According to PBE0, a Sb(Ge) center in ordered Sn0.25Ge0.25Si0.5O2 (C2, No. 5) (1 in 4) has a computed gap between filled and empty levels of 2.709 eV, a net spin moment of the cell of 1 μB and a largest spin moment on one atom of 0.207 μB.
At the r2SCAN+D4 level, a V(S)^0 center in ordered InTe0.5Se0.25S0.25 (P3m1, No. 156) (32-atom cell, from the pure elements) shows a formation energy of 3.07 eV.
According to PBEsol+D3(BJ), the (100) facet of ordered CdSe0.5Te0.5 (Pmn21, No. 31) (8.9 Å film) has an ionization potential of 5.65 eV.
At the MACE-MPA-0+D3(BJ) (machine-learned potential) level, a Cu(Zn) center in Be3ZnO3Se (Pm, No. 6) (1 in 4) shows a substitution energy of 0.78 eV.
According to r2SCAN+rVV10, an In(S)^0 center (site 1 of 2) in ordered InTe0.25Se0.25S0.5 (P3m1, No. 156) (32-atom cell, from the pure elements) has a formation energy of 3.10 eV.
According to TPSS, the (11-20) surface of CdPbSTe (R3m) (8.4 Å film) has an ionization potential of 4.90 eV.
According to r2SCAN, the (010) facet of GaAl2Sb3 (Imm2, No. 44) (13.0 Å film) has a computed smallest direct gap of 1.418 eV.
At the PBE level, a Re(Mo) center in MoGeSi (I4mm, No. 107) (1 in 9) shows a density of states within about 0.4 eV of the Fermi level of 0.187 states/eV per atom.